DFT results

formula & space group & theory & remark & result \\
\hline
monoclinic Ta$_2$N$_3$F & C2/m, No. 12 & r2SCAN meta-GGA & - & energy given off on taking up solid Cu 0.00 eV per Cu atom; mass that the first step takes up as Cu 0.0 % \\
trigonal Co$_3$Si$_5$Sb & P$\bar{3}$m1, No. 164 & r2SCAN meta-GGA & the crystal is unstable & energy given off on taking up solid Cu 0.14 eV per Cu atom \\